Compound & Symmetry & Theory & Result \\
\hline
KGa$_{3}$Cl$_{8}$ & C2/m, No. 12 & r2SCAN+rVV10 & average Bader volume per K atom 22.3 Å3; average Bader volume per Ga atom 15.7 Å3; average Bader volume per Cl atom 32.6 Å3 \\
Ni3Ti(PO4)4 & Pm & r2SCAN+U & average Bader volume per Ni atom 8.5 Å3; average Bader volume per Ti atom 7.0 Å3; average Bader volume per P atom 2.8 Å3; average Bader volume per O atom 13.7 Å3 \\